Relaxed structures from a DFT study of N on O's site in a stack of amorphous HfO2 between TiN(001) electrodes

They can include metastable forms and reference structures, such as a clean host or a free molecule. Learned potentials proposed many of the starting structures, and made any amorphous part.

A periodic cell (Hf53N66O105Ti65), relaxed in r2SCAN:
289
Lattice="10.79 0 0 0 10.79 0 -0.3902 -0.1193 27.2244" pbc="T T T"
Ti 2.411 0.71 0.05
N 4.488 1.156 0.046
Ti 5.706 5.721 0.027
N 7.783 6.147 0.049
N 1.154 6.938 0.028
N 0.33 0.309 0.057
Ti 6.547 1.669 0.064
N 8.634 1.987 0.062
Ti 10.696 2.304 0.093
Ti 8.168 4.066 0.065
Ti 1.625 4.929 0.055
Ti 9.858 6.555 0.083
Ti 3.247 7.34 0.05
Ti 7.33 8.137 0.063
Ti 0.751 9.036 0.099
Ti 4.883 9.881 0.074
Ti 9.079 10.768 0.111
N 2.411 0.737 2.131
Ti 4.488 1.151 2.124
N 6.554 1.578 2.135
Ti 8.632 1.987 2.148
N 10.711 2.394 2.128
Ti 2.009 2.8 2.092
N 4.067 3.232 2.085
Ti 6.134 3.637 2.087
N 8.21 4.063 2.13
Ti 10.299 4.479 2.088
N 1.583 4.879 2.108
Ti 3.637 5.308 2.079
N 5.719 5.719 2.09
Ti 7.791 6.143 2.139
N 9.872 6.549 2.142
Ti 1.162 6.948 2.141
N 3.239 7.374 2.111
Ti 5.323 7.798 2.126
N 7.381 8.215 2.122
Ti 9.454 8.616 2.076
Ti 2.827 9.452 2.051
N 4.892 9.871 2.137
Ti 6.955 10.306 2.064
Ti 0.333 0.331 2.158
N 0.75 9.036 2.154
N 9.048 10.707 2.151
N 4.483 1.16 4.247
Ti 10.707 2.399 4.222
N 1.996 2.815 4.218
Ti 4.068 3.239 4.207
N 6.141 3.648 4.211
Ti 8.216 4.059 4.227
N 10.296 4.477 4.22
Ti 1.594 4.888 4.206
N 3.652 5.305 4.218
Ti 5.714 5.724 4.216
N 7.807 6.139 4.235
N 1.166 6.968 4.225
Ti 3.238 7.394 4.221
N 5.319 7.799 4.214
Ti 7.4 8.232 4.244
N 9.467 8.63 4.247
Ti 0.75 9.055 4.242
N 2.829 9.461 4.234
Ti 4.902 9.869 4.24
N 6.975 10.289 4.239
N 0.337 0.329 4.266
Ti 2.415 0.731 4.257
Ti 6.564 1.559 4.255
N 8.635 1.985 4.251
Ti 9.883 6.56 4.258
Ti 9.049 10.697 4.28
N 6.566 1.569 6.349
Ti 1.983 2.816 6.339
N 4.068 3.233 6.324
Ti 6.147 3.637 6.323
N 8.223 4.056 6.332
Ti 10.31 4.482 6.332
N 1.583 4.897 6.348
N 5.733 5.723 6.3
Ti 7.813 6.129 6.345
N 9.889 6.551 6.348
Ti 1.152 6.978 6.304
N 3.248 7.388 6.311
Ti 5.346 7.812 6.301
N 7.412 8.216 6.339
N 0.755 9.057 6.346
N 4.909 9.883 6.349
Ti 0.337 0.349 6.377
N 2.405 0.765 6.36
Ti 4.479 1.187 6.391
Ti 8.63 1.996 6.363
N -0.084 2.408 6.373
Ti 3.668 5.282 6.368
Ti 9.491 8.625 6.399
Ti 2.825 9.484 6.416
Ti 6.982 10.282 6.401
N 9.055 10.706 6.392
Ti 3.256 7.358 8.284
Ti 2.36 0.812 8.418
Ti 6.584 1.558 8.399
N 1.981 2.843 8.445
Ti 4.075 3.311 8.395
N 6.147 3.644 8.381
Ti 8.217 4.004 8.388
N 10.305 4.486 8.429
Ti 5.713 5.747 8.352
Ti 9.978 6.522 8.397
N 1.186 6.991 8.414
N 5.331 7.806 8.408
Ti 7.402 8.236 8.387
Ti 0.76 9.028 8.391
Ti 4.962 9.813 8.395
Ti -0.095 2.474 8.5
Ti 1.552 4.893 8.455
N 3.655 5.348 8.548
N 7.819 6.124 8.477
N 2.858 9.445 8.533
Ti 9.06 10.72 8.464
N 0.346 0.366 8.57
N 4.474 1.192 8.557
N 8.605 1.98 8.553
N 9.53 8.62 8.602
N 6.988 10.251 8.604
O 5.711 5.763 10.418
O 10.429 2.353 10.511
O 8.22 4.088 10.468
O 1.685 5.156 10.5
O 7.672 8.155 10.483
O 0.798 9.301 10.508
O 6.576 1.311 10.583
O 4.112 3.349 10.592
Hf 7.653 6.012 10.6
O 9.818 6.483 10.613
Hf 2.87 9.284 10.65
O 4.846 10.057 10.645
O 2.491 0.608 10.656
Hf 4.49 1.432 10.707
O 9.043 10.65 10.711
Hf 3.746 5.311 10.775
Hf 9.799 8.512 11.094
Hf 0.359 0.648 11.201
Hf 8.362 2.244 11.194
O 3.42 7.39 11.171
Hf 6.848 9.913 11.185
Hf 0.423 5.506 11.978
O 5.815 8.485 12.513
O 0.178 7.455 12.604
O 7.205 3.043 12.718
O 7.716 6.147 12.679
O 8.508 8.939 12.676
O 1.366 1.528 12.77
O 9.618 1.584 12.772
O 4.314 1.665 12.834
O 4.4 5.52 12.818
O 2.729 9.349 12.796
O -0.008 10.022 12.814
O 7.045 0.212 12.929
O 9.974 4.309 13.031
N 2.054 4.206 13.137
Hf 4.113 7.574 13.178
O 1.87 5.678 13.477
Hf 2.855 0.514 13.701
Hf 4.172 3.728 13.847
Hf 7.803 4.476 13.817
Hf 7.269 7.795 13.827
Hf 9.01 10.7 13.775
Hf 0.459 2.912 14.009
Hf 0.795 8.592 14.163
O 5.503 7.29 14.708
O 4.45 10.253 14.734
Hf 6.131 0.694 14.751
O 2.52 2.185 14.867
O 6.087 4.711 14.885
O 2.751 7.724 14.878
O 7.467 9.432 15.024
O 8.056 1.227 15.107
O 5.086 2.324 15.246
O 10.051 9.555 15.244
O 1.844 10.157 15.203
O 8.847 3.887 15.424
O 8.095 6.505 15.366
O -0.075 1.541 15.486
O 0.563 4.495 15.554
O 3.501 4.532 15.583
Hf 1.986 5.894 15.64
O 0.221 7.047 15.602
Hf 6.117 6.179 16.341
Hf 9.701 5.482 16.425
Hf 3.693 9.402 16.425
Hf 3.514 2.581 16.635
O 6.241 -0.03 16.732
Hf 9.002 2.276 16.651
Hf 0.409 10.642 16.652
Hf 7.971 9.591 16.991
O 3.295 0.627 17.097
O 4.639 7.689 17.077
O 9.31 0.388 17.346
O 7.337 2.404 17.68
O 10.141 3.615 17.739
O 7.626 5.261 17.674
O 2.002 6.356 17.704
O 1.94 9.257 17.693
O 4.992 5.191 17.814
O 7.141 7.854 17.821
O 2.333 3.577 17.99
O 10.094 9.088 17.978
O 1.018 1.077 18.13
O 4.912 2.509 18.072
O 10.013 6.434 18.257
O 4.48 9.826 18.426
Hf 0.758 7.765 18.61
Hf 5.939 0.817 18.666
Hf 6.367 3.846 18.697
O 7.565 10.412 18.877
Hf 3.248 5.205 18.955
Hf 5.317 8.036 19.029
Hf 2.677 0.074 19.066
Hf 0.66 2.863 19.139
Hf 8.279 6.48 19.422
Hf 9.506 10.361 19.63
O 9.724 1.573 19.776
O 3.738 7.012 19.93
O 6.796 2.1 20.082
O 6.342 6.586 20.078
O 0.698 9.975 20.086
O 4.419 0.94 20.157
O 4.66 4.207 20.232
O 7.621 4.515 20.219
O 8.621 8.436 20.17
O 1.943 1.604 20.418
O 2.031 4.341 20.405
O 1.106 7.071 20.447
O 10.327 3.783 20.579
O 5.924 9.274 20.58
O 3.043 9.6 20.742
Hf 8.513 2.776 20.865
O 9.336 6.214 21.2
Hf 3.41 2.833 21.517
Hf 0.422 5.329 21.536
Hf 5.716 5.35 21.695
Hf 1.5 -0.045 21.837
Hf 2.762 7.613 21.798
Hf 7.633 9.026 21.837
Hf 4.713 10.397 21.793
O 9.053 10.584 21.761
O 3.293 0.925 22.529
O 6.636 7.212 22.639
O 4.957 3.487 22.697
O 4.141 6.15 22.667
O 8.398 2.335 22.766
O 4.264 8.646 22.775
O 1.695 6.211 22.854
O 1.706 9.097 22.921
O 6.432 10.351 22.93
O 0.532 1.178 23.039
O 2.196 3.525 22.956
O 7.077 4.75 22.997
O 10.053 4.782 23.125
Hf 8.524 6.175 23.082
O 8.976 8.184 23.094
Hf 9.438 0.991 23.608
Hf 2.95 5.236 24.337
Hf 5.167 7.554 24.32
Hf 5.933 3.586 24.62
Hf 1.721 2.388 24.706
O 8.564 10.51 24.942
O 10.342 2.297 25.05
O 5.13 5.558 24.982
O 3.084 7.258 24.986
Hf 2.325 9.279 24.99
O 6.12 1.608 25.055
O 3.612 3.308 25.093
Hf 9.842 4.319 25.127
O 9.254 6.385 25.055
O 6.942 8.276 25.107
Hf 9.211 8.468 25.117
O 4.545 9.542 25.117
Hf 6.397 10.441 25.066
O 2.134 0.505 25.156
O 7.858 3.897 25.235
O 1.187 4.566 25.156
O 0.338 8.938 25.207
N 1.611 2.639 27.055
N 5.734 3.562 27.05
N 2.438 9.3 27.137
Ti 3.687 3.095 27.212
N 9.907 4.337 27.219
N 3.247 5.188 27.157
N 4.927 7.66 27.186
N 9.042 8.525 27.217
N 6.574 10.212 27.172

A periodic cell (Hf53N66O105Ti65), relaxed in r2SCAN:
289
Lattice="10.79 0 0 0 10.79 0 -0.3902 -0.1193 27.2244" pbc="T T T"
Ti 2.406 0.712 0.038
Ti 1.625 4.918 0.046
Ti 5.702 5.714 0.022
N 7.776 6.146 0.049
N 1.153 6.934 0.028
Ti 3.245 7.337 0.043
N 0.327 0.308 0.057
N 4.482 1.156 0.051
Ti 6.539 1.672 0.064
N 8.63 1.985 0.064
Ti 10.7 2.307 0.082
Ti 8.166 4.063 0.055
Ti 9.854 6.548 0.079
Ti 7.321 8.135 0.059
Ti 0.76 9.035 0.097
Ti 4.872 9.876 0.071
Ti 9.076 10.769 0.106
N 2.402 0.733 2.127
Ti 4.476 1.147 2.126
N 6.545 1.575 2.133
Ti 8.624 1.985 2.148
N 10.704 2.39 2.121
Ti 2.004 2.797 2.095
N 4.058 3.228 2.086
Ti 6.121 3.633 2.089
N 8.201 4.059 2.123
Ti 10.294 4.474 2.086
N 1.575 4.874 2.104
Ti 3.626 5.303 2.089
N 5.711 5.715 2.09
Ti 7.785 6.136 2.14
N 9.864 6.542 2.136
Ti 1.155 6.942 2.137
N 3.231 7.369 2.11
Ti 5.312 7.792 2.127
N 7.372 8.21 2.117
Ti 9.444 8.61 2.08
N 0.741 9.031 2.149
Ti 2.82 9.447 2.056
N 4.883 9.866 2.135
Ti 6.945 10.305 2.07
N 9.04 10.704 2.145
Ti 0.326 0.328 2.157
N 4.468 1.153 4.244
Ti 6.547 1.555 4.25
N 8.621 1.978 4.245
Ti 10.695 2.393 4.215
N 1.98 2.81 4.221
Ti 4.052 3.232 4.219
N 6.126 3.642 4.211
Ti 8.203 4.053 4.225
N 10.283 4.469 4.22
Ti 1.578 4.881 4.205
N 3.637 5.298 4.22
Ti 5.702 5.716 4.219
N 7.793 6.132 4.232
Ti 9.869 6.549 4.246
N 1.152 6.959 4.225
Ti 3.222 7.387 4.225
N 5.304 7.792 4.215
Ti 7.385 8.221 4.236
N 9.453 8.622 4.24
Ti 0.738 9.045 4.239
N 2.814 9.453 4.236
Ti 4.884 9.862 4.242
N 6.96 10.282 4.234
N 0.322 0.322 4.262
Ti 2.399 0.724 4.261
Ti 9.035 10.691 4.265
N 6.544 1.559 6.348
Ti 8.614 1.984 6.347
Ti 1.957 2.807 6.343
N 4.046 3.225 6.33
Ti 6.127 3.629 6.319
N 8.206 4.046 6.331
Ti 10.294 4.47 6.33
N 5.715 5.715 6.306
Ti 7.798 6.12 6.337
Ti 1.131 6.964 6.308
N 3.227 7.378 6.317
Ti 5.322 7.802 6.301
N 7.39 8.205 6.34
N 0.734 9.045 6.349
Ti 0.316 0.337 6.369
N 2.383 0.753 6.364
Ti 4.455 1.175 6.382
N 10.685 2.397 6.376
N 1.563 4.887 6.363
Ti 3.643 5.279 6.362
N 9.871 6.54 6.351
Ti 9.47 8.614 6.379
Ti 2.803 9.471 6.412
N 4.886 9.873 6.351
Ti 6.962 10.272 6.381
N 9.034 10.694 6.386
Ti 3.232 7.348 8.3
Ti 2.33 0.792 8.426
Ti 6.554 1.543 8.403
N 1.952 2.832 8.448
Ti 4.051 3.3 8.395
N 6.124 3.63 8.37
Ti 8.195 3.982 8.39
N 10.285 4.468 8.425
Ti 5.706 5.74 8.362
Ti 9.948 6.514 8.432
N 1.158 6.98 8.406
N 5.309 7.799 8.399
Ti 7.387 8.231 8.399
Ti 0.717 9.01 8.4
Ti 4.935 9.809 8.397
N 0.316 0.34 8.543
N 4.443 1.185 8.544
N 8.581 1.963 8.514
Ti -0.117 2.451 8.535
Ti 1.518 4.888 8.508
N 3.637 5.336 8.534
N 7.798 6.108 8.471
N 9.487 8.611 8.534
N 2.827 9.425 8.54
Ti 9.024 10.704 8.471
N 6.958 10.245 8.556
O 8.185 4.043 10.432
O 5.716 5.75 10.398
O 10.396 2.292 10.5
O 1.665 5.211 10.521
O 9.796 6.499 10.55
O 7.63 8.138 10.471
O 0.751 9.233 10.518
O 2.433 0.596 10.602
O 6.529 1.298 10.57
O 4.083 3.349 10.563
Hf 7.683 5.973 10.631
O 4.796 10.054 10.628
Hf 4.435 1.421 10.728
Hf 2.836 9.267 10.679
O 8.999 10.635 10.675
Hf 3.75 5.336 10.775
O 3.417 7.392 11.093
Hf 0.299 0.577 11.231
Hf 8.317 2.209 11.236
Hf 9.727 8.473 11.182
Hf 6.78 9.875 11.272
Hf 0.593 5.522 12.196
O 5.722 8.477 12.533
O 8.333 9.003 12.638
O 7.238 3.032 12.728
O 7.635 6.119 12.678
O 1.291 1.319 12.819
O 9.594 1.527 12.768
O 4.165 1.637 12.768
O 4.285 5.474 12.817
O 10.493 7.377 12.774
O 2.658 9.296 12.815
O -0.115 9.893 12.795
O 6.98 0.261 12.945
O 9.97 4.315 12.987
N 1.906 4.059 13.054
Hf 3.994 7.521 13.286
O 1.891 6.662 13.504
Hf 3.766 3.639 13.689
Hf 2.813 0.451 13.785
Hf 7.205 7.772 13.825
Hf 8.968 10.654 13.809
Hf 0.439 2.891 13.942
Hf 7.8 4.468 13.857
Hf 0.823 8.455 14.129
O 5.486 7.203 14.7
O 4.445 10.254 14.738
Hf 6.117 0.698 14.797
O 2.464 2.178 14.872
O 7.389 9.412 15.015
O 6.258 4.708 15.076
O 8.063 1.189 15.153
O 5.036 2.304 15.171
O 2.956 7.877 15.188
O 1.755 10.124 15.179
O 9.933 9.57 15.319
O 8.917 3.882 15.415
O 8.173 6.563 15.37
O -0.073 1.532 15.507
O 3.482 4.521 15.535
O 0.554 4.602 15.477
Hf 2.04 5.929 15.532
O 0.298 7.151 15.786
Hf 9.738 5.511 16.419
Hf 6.207 6.186 16.386
Hf 3.759 9.381 16.458
Hf 9.051 2.283 16.645
Hf 3.576 2.599 16.608
Hf 0.419 10.639 16.639
O 6.24 -0.044 16.756
Hf 8.04 9.605 16.943
O 3.292 0.648 17.083
O 4.801 7.744 17.139
O 9.34 0.405 17.419
O 2.115 6.338 17.64
O 7.384 2.4 17.692
O 10.201 3.619 17.723
O 7.688 5.264 17.705
O 1.997 9.279 17.727
O 5.038 5.18 17.819
O 7.275 7.869 17.864
O 2.39 3.568 18.009
O 10.153 9.088 17.988
O 1.023 1.076 18.145
O 4.959 2.496 18.061
O 10.062 6.394 18.281
Hf 0.822 7.712 18.49
O 4.508 9.875 18.496
Hf 5.979 0.812 18.69
Hf 6.416 3.837 18.691
Hf 3.296 5.221 18.924
O 7.588 10.395 18.872
Hf 2.689 0.101 19.057
Hf 0.694 2.874 19.124
Hf 5.401 8.094 19.058
Hf 8.322 6.519 19.406
Hf 9.548 10.377 19.585
O 9.756 1.591 19.813
O 3.811 7.042 19.932
O 6.844 2.112 20.097
O 6.397 6.636 20.108
O 0.722 10.049 20.126
O 4.45 1.009 20.213
O 4.706 4.214 20.234
O 7.634 4.542 20.242
O 8.67 8.479 20.202
O 1.974 1.636 20.431
O 2.082 4.37 20.407
O 1.167 7.084 20.371
O 10.359 3.82 20.561
O 5.963 9.343 20.625
O 3.071 9.645 20.771
Hf 8.551 2.804 20.876
O 9.378 6.253 21.198
Hf 3.449 2.849 21.47
Hf 0.459 5.364 21.496
Hf 5.757 5.369 21.673
Hf 1.518 -0.009 21.839
Hf 2.799 7.643 21.752
Hf 7.667 9.071 21.839
Hf 4.724 10.449 21.819
O 9.075 10.622 21.81
O 3.303 0.966 22.574
O 4.984 3.505 22.702
O 4.178 6.174 22.661
O 6.663 7.247 22.656
O 8.431 2.377 22.792
O 1.726 6.245 22.823
O 4.27 8.671 22.792
O 2.23 3.553 22.944
O 1.712 9.117 22.924
O 7.097 4.785 23.014
O 6.448 10.385 22.965
O 0.548 1.223 23.052
O 10.09 4.81 23.118
Hf 8.557 6.202 23.059
O 9.002 8.207 23.109
Hf 9.441 0.984 23.587
Hf 2.962 5.234 24.288
Hf 5.182 7.555 24.294
Hf 1.731 2.384 24.644
Hf 5.941 3.598 24.591
O 5.128 5.554 24.988
O 3.088 7.256 24.992
Hf 2.333 9.274 24.951
O 8.571 10.522 24.968
O 6.118 1.62 25.077
O 10.364 2.303 25.064
O 3.616 3.307 25.096
Hf 9.851 4.312 25.095
O 1.203 4.557 25.149
O 9.259 6.39 25.056
O 6.947 8.285 25.125
Hf 9.214 8.474 25.116
O 4.55 9.545 25.132
Hf 6.401 10.452 25.064
O 2.132 0.505 25.166
O 7.865 3.893 25.243
O 0.346 8.935 25.218
N 1.611 2.64 27.076
N 5.732 3.562 27.067
N 2.435 9.298 27.13
Ti 3.679 3.094 27.199
N 9.906 4.338 27.203
N 3.245 5.183 27.18
N 4.922 7.657 27.199
N 9.042 8.521 27.22
N 6.568 10.212 27.181

A periodic cell (Hf53N66O105Ti65), relaxed in r2SCAN:
289
Lattice="10.79 0 0 0 10.79 0 -0.3902 -0.1193 27.2244" pbc="T T T"
Ti 2.408 0.708 0.035
Ti 5.705 5.719 0.024
N 1.156 6.94 0.031
Ti 3.245 7.345 0.039
N 0.329 0.315 0.057
N 4.485 1.163 0.05
Ti 6.545 1.681 0.064
N 8.633 1.993 0.065
Ti 10.698 2.317 0.081
Ti 8.17 4.07 0.056
Ti 1.624 4.928 0.052
N 7.779 6.154 0.05
Ti 9.856 6.556 0.082
Ti 7.324 8.142 0.056
Ti 0.765 9.038 0.094
Ti 4.869 9.882 0.074
Ti 9.081 10.775 0.107
N 2.411 0.74 2.125
Ti 4.486 1.155 2.127
N 6.555 1.583 2.136
Ti 8.635 1.991 2.146
N 10.713 2.397 2.126
Ti 2.012 2.802 2.094
N 4.067 3.235 2.086
Ti 6.133 3.64 2.087
N 8.212 4.067 2.129
Ti 10.3 4.48 2.089
N 1.583 4.881 2.106
Ti 3.637 5.309 2.097
N 5.721 5.722 2.089
Ti 7.796 6.145 2.139
N 9.874 6.551 2.138
Ti 1.162 6.95 2.139
N 3.24 7.376 2.108
Ti 5.323 7.8 2.126
N 7.382 8.219 2.117
Ti 9.452 8.621 2.08
N 0.75 9.04 2.147
Ti 2.83 9.455 2.058
N 4.894 9.874 2.135
Ti 6.957 10.315 2.072
N 9.049 10.713 2.147
Ti 0.334 0.337 2.157
N 4.486 1.162 4.242
Ti 10.712 2.404 4.229
N 1.998 2.821 4.218
Ti 4.07 3.24 4.223
N 6.143 3.651 4.213
Ti 8.22 4.062 4.233
N 10.3 4.48 4.225
Ti 1.593 4.891 4.199
N 3.655 5.308 4.216
Ti 5.722 5.725 4.216
N 7.81 6.141 4.234
Ti 9.885 6.559 4.25
N 1.169 6.969 4.226
Ti 3.239 7.396 4.226
N 5.322 7.801 4.214
Ti 7.404 8.231 4.238
N 9.471 8.632 4.24
Ti 0.755 9.054 4.237
N 2.833 9.462 4.234
Ti 4.903 9.873 4.237
N 6.979 10.292 4.234
N 0.341 0.332 4.262
Ti 2.416 0.734 4.261
Ti 6.568 1.567 4.255
N 8.638 1.99 4.256
Ti 9.054 10.701 4.272
N 6.57 1.572 6.349
Ti 1.986 2.825 6.339
N 4.071 3.238 6.335
Ti 6.151 3.643 6.324
N 8.23 4.059 6.34
Ti 10.32 4.487 6.34
Ti 3.665 5.294 6.341
N 5.736 5.725 6.308
Ti 7.82 6.126 6.346
Ti 1.161 6.972 6.308
N 3.252 7.389 6.317
Ti 5.344 7.811 6.301
N 7.415 8.217 6.339
N 0.762 9.054 6.346
N 4.914 9.883 6.348
Ti 0.348 0.345 6.371
N 2.413 0.765 6.358
Ti 4.485 1.183 6.373
Ti 8.638 2 6.374
N -0.077 2.411 6.375
N 1.59 4.9 6.368
N 9.895 6.553 6.354
Ti 9.498 8.626 6.381
Ti 2.832 9.479 6.407
Ti 6.987 10.285 6.382
N 9.062 10.706 6.382
Ti 3.268 7.342 8.305
Ti 2.396 0.805 8.413
Ti 6.555 1.555 8.402
N 1.99 2.85 8.447
Ti 4.067 3.317 8.402
N 6.149 3.646 8.374
Ti 8.209 4.007 8.393
N 10.317 4.485 8.441
Ti 5.715 5.743 8.368
Ti 9.983 6.522 8.432
N 1.193 6.991 8.407
N 5.338 7.809 8.397
Ti 7.413 8.24 8.394
Ti 0.76 9.024 8.395
Ti 4.973 9.825 8.396
N 0.366 0.355 8.544
Ti -0.05 2.48 8.486
Ti 1.571 4.917 8.544
N 3.666 5.344 8.523
N 7.823 6.118 8.476
N 9.526 8.627 8.546
N 2.869 9.432 8.537
Ti 9.057 10.706 8.457
N 4.479 1.199 8.555
N 8.606 1.982 8.592
N 6.993 10.258 8.556
O 5.74 5.758 10.39
O 10.496 2.31 10.475
O 8.165 4.024 10.533
O 9.824 6.508 10.55
O 7.667 8.16 10.47
O 0.814 9.238 10.489
O 2.507 0.617 10.586
O 6.567 1.335 10.56
O 4.102 3.348 10.553
O 1.73 5.257 10.554
Hf 7.702 5.987 10.621
O 4.849 10.064 10.617
O 9.062 10.698 10.618
Hf 2.909 9.272 10.676
Hf 4.497 1.449 10.791
Hf 3.814 5.342 10.942
Hf 8.48 2.121 10.994
Hf 0.447 0.583 11.148
O 3.485 7.425 11.093
Hf 9.747 8.535 11.133
Hf 6.828 9.893 11.269
Hf 0.533 5.582 12.154
O 5.832 8.54 12.571
O 8.411 9.101 12.622
O 7.67 6.195 12.655
O 10.499 7.474 12.719
O -0.066 10.029 12.689
O 1.336 1.402 12.762
O 4.394 1.442 12.848
O 9.507 1.704 12.76
O 2.603 9.354 12.794
O 7.093 0.34 12.878
N 4.309 5.546 12.923
O 6.658 3.346 13.02
O 1.597 4.074 12.964
O 9.842 4.421 12.974
Hf 4.109 7.547 13.325
O 1.784 6.643 13.54
Hf 2.805 0.588 13.847
Hf 7.947 4.575 13.849
Hf 7.358 7.829 13.828
Hf 9.066 -0.005 13.887
Hf 0.363 2.913 13.921
Hf 0.946 8.583 13.938
Hf 4.899 3.88 13.952
Hf 6.03 0.644 14.598
O 4.416 10.179 14.676
O 5.656 7.294 14.752
O 2.193 2.1 15.017
O 7.525 9.497 15.015
O 7.875 1.241 15.139
O 6.24 4.738 15.141
O 10.151 9.36 15.095
O 3.023 7.832 15.171
O 1.856 10.129 15.235
O 10.448 1.244 15.293
O 4.956 2.197 15.27
O 8.249 6.424 15.292
O 8.957 3.761 15.376
O 0.59 4.531 15.436
Hf 2.095 5.894 15.498
O 3.54 4.469 15.564
O 0.377 6.971 16.186
Hf 9.785 5.352 16.499
Hf 6.258 6.305 16.475
Hf 3.799 9.403 16.464
Hf 8.951 2.157 16.622
Hf 3.387 2.616 16.579
Hf 0.339 10.43 16.588
O 5.996 10.631 16.693
Hf 7.728 9.618 17.043
O 4.868 7.791 17.128
O 3.439 0.655 17.227
O 9.215 0.218 17.311
O 7.255 2.356 17.594
O 2.348 6.294 17.617
O 10.144 3.516 17.661
O 7.722 5.228 17.669
O 1.965 9.234 17.701
O 5.115 5.34 17.914
O 7.267 7.777 17.865
O 0.968 1.011 17.999
O 2.251 3.571 18.007
O 10.169 8.996 18
O 4.827 2.685 18.064
Hf 0.827 7.522 18.277
O 10.077 6.183 18.404
Hf 5.74 0.877 18.578
O 4.428 9.766 18.582
Hf 6.416 3.846 18.672
Hf 3.312 5.122 18.947
O 7.385 10.451 18.88
Hf 2.594 0.016 19.046
Hf 0.627 2.77 19.094
Hf 5.313 7.992 19.127
Hf 8.331 6.472 19.429
Hf 9.492 10.291 19.543
O 9.64 1.537 19.642
O 6.749 2.129 20.012
O 3.808 6.953 20.014
O 0.627 10.126 20.145
O 4.391 0.976 20.196
O 7.709 4.493 20.183
O 6.424 6.583 20.165
O 8.586 8.485 20.182
O 4.725 4.196 20.271
O 1.178 6.995 20.282
O 1.922 1.605 20.383
O 2.107 4.313 20.455
O 10.352 3.707 20.575
O 5.883 9.212 20.688
Hf 8.489 2.72 20.809
O 2.982 9.608 20.782
O 9.373 6.25 21.207
Hf 3.41 2.833 21.482
Hf 0.437 5.311 21.459
Hf 5.682 5.385 21.71
Hf 2.703 7.617 21.745
Hf 1.459 -0.013 21.85
Hf 4.662 10.403 21.805
O 9.002 10.643 21.784
Hf 7.613 9.069 21.854
O 3.253 0.948 22.552
O 8.364 2.377 22.75
O 4.922 3.523 22.735
O 4.118 6.19 22.695
O 6.606 7.255 22.71
O 1.661 6.215 22.812
O 4.147 8.686 22.854
O 1.607 9.1 22.92
O 0.497 1.234 23.046
O 2.197 3.527 22.968
O 7.062 4.786 23
O 6.383 10.379 22.959
O 10.059 4.794 23.111
Hf 8.534 6.186 23.057
O 8.965 8.202 23.097
Hf 9.39 1.012 23.572
Hf 2.944 5.221 24.29
Hf 5.156 7.562 24.315
Hf 5.93 3.605 24.599
Hf 1.704 2.38 24.663
Hf 2.33 9.266 24.914
O 8.555 10.526 24.947
O 5.115 5.56 24.997
O 9.252 6.399 25.049
O 3.053 7.244 25.012
O 6.12 1.626 25.076
O 10.338 2.312 25.065
O 3.597 3.311 25.112
Hf 9.847 4.327 25.095
O 6.937 8.298 25.137
Hf 9.209 8.481 25.104
Hf 6.388 10.455 25.066
O 2.122 0.497 25.153
O 7.859 3.909 25.237
O 1.188 4.566 25.16
O 0.343 8.932 25.227
O 4.54 9.55 25.155
N 1.608 2.641 27.074
N 5.733 3.569 27.063
N 2.436 9.301 27.117
Ti 3.68 3.095 27.198
N 9.907 4.346 27.207
N 3.246 5.188 27.191
N 4.924 7.661 27.195
N 9.045 8.528 27.212
N 6.57 10.221 27.183
